compound; space group; system; method; result; measured
Cu₂CaO₃; Pmmn; Sb dopant on a Cu site (Sb_{Cu}), site fraction 1/16; r2SCAN; "unit-cell edge length a 4.142 Å; b-axis lattice constant 10.15 Å; cell length c 3.610 Å; average nearest-neighbor distance at the 4-coordinate dopant site 2.045 Å; relative change in volume per atom 3.589 %"; -
CrV₇; I4/mmm; -; r2SCAN; "unit-cell edge length a 4.182 Å; cell length c 11.87 Å; ρ_calc 6.535 g/cc; mean distance to the closest neighbouring atom 2.552 Å; minimum atomic pair distance r_min 2.545 Å"; -
Au₂RhSc; P4/mmm; Mg dopant on a Sc site (Mg_{Sc}), site fraction 1/8; r2SCAN; "unit-cell edge length a 3.938 Å; cell length c 4.245 Å; average nearest-neighbor distance at the 12-coordinate dopant site 2.856 Å; relative change in volume per atom -0.508 %"; -
Ni₇Ti₄Ge₆; Im3̄m; Zn dopant on a Ni site (Zn_{Ni}) (6-fold site), site fraction 1/14; r2SCAN; "unit-cell edge length a 7.704 Å; average nearest-neighbor distance at the 6-coordinate dopant site 2.486 Å; relative change in volume per atom 1.591 %"; -
B2 IrAl; Pm-3m; Pd substituting for Ir, 1 in 16; r2SCAN; "unit-cell edge length a 2.998 Å; average nearest-neighbor distance at the 8-coordinate dopant site 2.594 Å; relative change in volume per atom 0.415 %"; -
CuHf₆Te₂; P6̄2m; -; r2SCAN; "unit-cell edge length a 7.546 Å; cell length c 3.767 Å; ρ_calc 12.42 g/cc; mean distance to the closest neighbouring atom 2.801 Å; minimum atomic pair distance r_min 2.606 Å"; -
L12 FePd3; Pm-3m; Ni substituting for Fe, 12.5% Ni; PBEsol; "unit-cell edge length a 3.821 Å; average nearest-neighbor distance at the 12-coordinate dopant site 2.704 Å; relative change in volume per atom -0.402 %"; -
α-InCuSe₂; -; -; r2SCAN; "unit-cell edge length a 5.809 Å; cell length c 11.66 Å"; a = 5.773, c = 11.55 Å
InScMgS₄; Imma; Sb dopant on a S site (Sb_{S}) (next to 1 In, 2 Mg and 1 Sc), site fraction 1/16; r2SCAN; "unit-cell edge length a 7.514 Å; b-axis lattice constant 7.653 Å; cell length c 10.93 Å; average nearest-neighbor distance at the 4-coordinate dopant site 2.805 Å; relative change in volume per atom 2.685 %"; -
Ga₃CuFe₂; P4/mmm; -; PBEsol; "unit-cell edge length a 2.869 Å; cell length c 8.938 Å; ρ_calc 8.678 g/cc; mean distance to the closest neighbouring atom 2.492 Å; average distance from Ga to its 14 nearest neighbors 2.684 Å"; -
Heusler HfCo2Sn; Fm-3m; Ni substituting for Co, 1 in 16; PBEsol; "unit-cell edge length a 6.172 Å; average nearest-neighbor distance at the 8-coordinate dopant site 2.667 Å; relative change in volume per atom -0.016 %"; -
Zn₃PtSc₃Si₂; P6̄2m; -; r2SCAN; "unit-cell edge length a 6.571 Å; cell length c 4.045 Å; ρ_calc 6.392 g/cc; mean distance to the closest neighbouring atom 2.602 Å; minimum atomic pair distance r_min 2.516 Å"; -
Pt₃Ba; R3̄m; La dopant on a Ba site (La_{Ba}), site fraction 1/8; r2SCAN; "unit-cell edge length a 4.582 Å; cell length c 16.08 Å; average nearest-neighbor distance at the 2-coordinate dopant site 2.779 Å; relative change in volume per atom -1.089 %"; -
AgHg2BS4; Pmn21; Tl substituting for Hg, 1 in 8; r2SCAN; "unit-cell edge length a 7.791 Å; b-axis lattice constant 6.668 Å; cell length c 6.504 Å; average nearest-neighbor distance at the 4-coordinate dopant site 2.738 Å; relative change in volume per atom 1.425 %"; -
AlTi₃O; Cmcm; -; r2SCAN; "unit-cell edge length a 3.021 Å; b-axis lattice constant 10.68 Å; cell length c 8.493 Å; ρ_calc 4.523 g/cc; mean distance to the closest neighbouring atom 2.209 Å; minimum atomic pair distance r_min 2.071 Å"; -
AlTi₂; P6₃/mmc; -; r2SCAN; "unit-cell edge length a 4.543 Å; cell length c 5.523 Å"; -
SnGe₄Si; P1; As dopant on a Sn site (As_{Sn}) (next to 2 Ge and 2 Si), site fraction 1/4; r2SCAN; "unit-cell edge length a 4.066 Å; b-axis lattice constant 7.102 Å; cell length c 10.73 Å; average nearest-neighbor distance at the 4-coordinate dopant site 2.517 Å; relative change in volume per atom -1.126 %"; -
orthorhombic CaGeO₃ perovskite; -; Br dopant on an O site (Br_{O}) (5-fold site), site fraction 1/24; r2SCAN; "unit-cell edge length a 5.457 Å; b-axis lattice constant 7.488 Å; cell length c 5.415 Å; average nearest-neighbor distance at the 2-coordinate dopant site 2.346 Å; relative change in volume per atom 6.719 %"; -
TiIn₂O₃; Pnma; -; r2SCAN; "unit-cell edge length a 12.17 Å; b-axis lattice constant 3.669 Å; cell length c 9.575 Å; ρ_calc 5.056 g/cc; mean distance to the closest neighbouring atom 2.010 Å; minimum atomic pair distance r_min 1.786 Å"; -
Al₂NiFeIr₂Zr₂; P4̄m2; -; PBEsol; "unit-cell edge length a 4.365 Å; cell length c 6.185 Å; ρ_calc 10.36 g/cc; mean distance to the closest neighbouring atom 2.673 Å; average distance from Fe to its 8 nearest neighbors 2.672 Å"; -
Mg₂TeO₅; C2/c; Sb dopant on a Mg site (Sb_{Mg}), site fraction 1/12; HSE06; "unit-cell edge length a 10.62 Å; b-axis lattice constant 5.216 Å; cell length c 7.215 Å; average nearest-neighbor distance at the 6-coordinate dopant site 2.269 Å; relative change in volume per atom 3.736 %"; -
SnGaMg₅; P4/mmm; Si dopant on a Ga site (Si_{Ga}), site fraction 1/8; r2SCAN; "unit-cell edge length a 4.624 Å; cell length c 7.206 Å; average nearest-neighbor distance at the 8-coordinate dopant site 2.772 Å; relative change in volume per atom -0.068 %"; -
Ni₅Ir₃Si₈; Cm; Pd dopant on an Ir site (Pd_{Ir}) (6-fold site), site fraction 1/6; r2SCAN; "unit-cell edge length a 11.67 Å; b-axis lattice constant 6.744 Å; cell length c 5.252 Å; average nearest-neighbor distance at the 6-coordinate dopant site 2.454 Å; relative change in volume per atom 0.220 %"; -
Fe₁₁Si₅; Pm3̄m; -; r2SCAN; unit-cell edge length a 5.536 Å; -